First-principles data

DFT-PBEsol predicts that TaCoGe in P4/nmm, No. 129 (+1.5% uniaxial strain along [001], other dimensions held) has a lowest optical phonon at the zone centre (negative if imaginary) of 90.92 cm⁻¹.
rev-vdW-DF2 gives LaOI in P4/nmm a lowest optical phonon at the zone centre (negative if imaginary) of 63.47 cm⁻¹, a mean lattice thermal conductivity at 300 K of 5.607 W/(m K), a lattice thermal conductivity across the c axis at 300 K of 7.888 W/(m K) and a mean lattice thermal conductivity at 300 K with a single isotope of each element of 5.610 W/(m K).
hybrid DFT (HSE06) gives gamma-titanium aluminide in P4/mmm, No. 123 (-3% uniaxial strain along [001], other dimensions held) a lowest optical phonon at the zone centre (negative if imaginary) of 296.3 cm⁻¹.
DFT-PBEsol gives MgPb2ZnSe4 in P-42m, No. 111 (on the lattice of MgCd2ZnSe4) a lowest optical phonon at the zone centre (negative if imaginary) of -48.68 cm⁻¹.
SevenNet-0 (machine-learned potential) predicts that InGaAlVAs4 in Pm, No. 6 (+2.4% uniaxial strain along [100]) has a lowest optical phonon at the zone centre (negative if imaginary) of 45.98 cm⁻¹.
SevenNet-0 (machine-learned potential) gives Ru3Al2Si in P4/mmm (on the lattice of Co3Al2Si) a lowest optical phonon at the zone centre (negative if imaginary) of 118.4 cm⁻¹.
hybrid DFT (HSE06) gives MgCuAl in Imma, No. 74 a lowest optical phonon at the zone centre (negative if imaginary) of 103.1 cm⁻¹.
DFT-PBEsol predicts that barium tellurite in P21/m, No. 11 has a lowest optical phonon at the zone centre (negative if imaginary) of 42.56 cm⁻¹.
HISS gives SrZn2AlGe in I4mm a lowest optical phonon at the zone centre (negative if imaginary) of 82.65 cm⁻¹.
SevenNet-l3i5 (machine-learned potential) gives Sn3Si2 in Imm2 (-1% uniaxial strain along [010]) a lowest optical phonon at the zone centre (negative if imaginary) of 34.33 cm⁻¹.
PET-OMAD-S (machine-learned potential) predicts that LaCuPb in P63mc has a lowest optical phonon at the zone centre (negative if imaginary) of 75.97 cm⁻¹.
SevenNet-0+D3(BJ) (machine-learned potential) predicts that Sr6SnGeNF in F-43m, No. 216 has a lowest optical phonon at the zone centre (negative if imaginary) of -34.71 cm⁻¹.
PET-OMat-S (machine-learned potential) predicts that lithium aluminum disulfide in P63/mmc, No. 194 has a lowest optical phonon at the zone centre (negative if imaginary) of -201.6 cm⁻¹.
DFT-PBEsol gives Sc3Ir2Sn3 in P-62m a lowest optical phonon at the zone centre (negative if imaginary) of 84.77 cm⁻¹, a resistivity from phonons at 300 K (in the basal plane) of 29.66 μΩ cm, a resistivity from phonons at 300 K (along c) of 12.77 μΩ cm, an electron-phonon coupling constant λ of 0.254 and an electrons' mean free path at 300 K of 10.78 nm.
PET-OMAD-S+D3(BJ) (machine-learned potential) gives Ga7Sb5As2 in R3m, No. 160 a lowest optical phonon at the zone centre (negative if imaginary) of 24.93 cm⁻¹.
DFT-PBEsol gives NaLi2InP2 in P-3m1, No. 164 a lowest optical phonon at the zone centre (negative if imaginary) of 75.92 cm⁻¹.
DFT-PBEsol predicts that Ba2HfS2Te2 in I4/mmm, No. 139 has a lowest optical phonon at the zone centre (negative if imaginary) of 49.86 cm⁻¹.
DFT-PBEsol gives magnesia in P3m1, No. 156 (on the lattice of ZnO) a lowest optical phonon at the zone centre (negative if imaginary) of 79.87 cm⁻¹.
hybrid DFT (HSE06) gives SrMgCu2Si2 in P-3m1 a lowest optical phonon at the zone centre (negative if imaginary) of 95.47 cm⁻¹.
hybrid DFT (HSE06) gives delafossite PdCoO2 (+2.4% biaxial strain in the (0001) plane) a lowest optical phonon at the zone centre (negative if imaginary) of 171.0 cm⁻¹.
DFT-PBEsol predicts that YAg5As in P4/mmm has a lowest optical phonon at the zone centre (negative if imaginary) of 32.01 cm⁻¹.
DFT-PBEsol predicts that CdPbAs2 in I-42d, No. 122 (remark: metallic, and in good metals electrons carry most of the heat; the lattice part leaves out scattering by electrons, so may be too high) has a lowest optical phonon at the zone centre (negative if imaginary) of 34.45 cm⁻¹, a mean lattice thermal conductivity at 300 K of 6.483 W/(m K), a lattice thermal conductivity across the c axis at 300 K of 6.271 W/(m K), a lattice thermal conductivity along the c axis at 300 K of 6.908 W/(m K) and a mean lattice thermal conductivity at 300 K with a single isotope of each element of 6.547 W/(m K).
Tersoff (force field) gives Ge3Si11 in R3m, No. 160 (+0.8% uniaxial strain along [1-100]) a lowest optical phonon at the zone centre (negative if imaginary) of 54.85 cm⁻¹.
rVV10 gives Ti2Nb2SeS in Imma, No. 74 (+3.38% shear strain between [010] and [001]) a lowest optical phonon at the zone centre (negative if imaginary) of 66.48 cm⁻¹.
DFT (r2SCAN) gives LaY2NC2 in P-3m1 (+2% biaxial strain in the (0001) plane, other dimensions held) a lowest optical phonon at the zone centre (negative if imaginary) of 96.54 cm⁻¹.
DFT (r2SCAN) gives cobalt monosilicide in Immm, No. 71 a lowest optical phonon at the zone centre (negative if imaginary) of 185.3 cm⁻¹.
DFT-PBEsol predicts that MgHg2Zn2Se5 in I-4m2 has a lowest optical phonon at the zone centre (negative if imaginary) of 22.97 cm⁻¹, a mean lattice thermal conductivity at 300 K of 1.667 W/(m K), a lattice thermal conductivity across the c axis at 300 K of 2.003 W/(m K) and a mean lattice thermal conductivity at 300 K with a single isotope of each element of 1.692 W/(m K).
DFT-PBEsol predicts that Hf2MoIn in P4/mmm, No. 123 has a lowest optical phonon at the zone centre (negative if imaginary) of 91.99 cm⁻¹, a resistivity from phonons at 300 K (in the basal plane) of 25.94 μΩ cm, a resistivity from phonons at 300 K (along c) of 38.45 μΩ cm, an electron-phonon coupling constant λ of 0.475 and an electrons' mean free path at 300 K of 6.049 nm.
DFT-PBEsol predicts that FePt2Ni in P4/mmm, No. 123 has a lowest optical phonon at the zone centre (negative if imaginary) of 103.0 cm⁻¹.
DFT (r2SCAN) gives tetragonal rutile stannic oxide (-3% uniaxial strain along [001], other dimensions held) a lowest optical phonon at the zone centre (negative if imaginary) of 89.69 cm⁻¹.
HISS predicts that A15 vanadium-gallium has a lowest optical phonon at the zone centre (negative if imaginary) of -288.6 cm⁻¹.
BEEF-vdW predicts that zirconium ditelluride in R-3m, No. 166 (-0.5% biaxial strain in the (0001) plane) has a lowest optical phonon at the zone centre (negative if imaginary) of 94.25 cm⁻¹.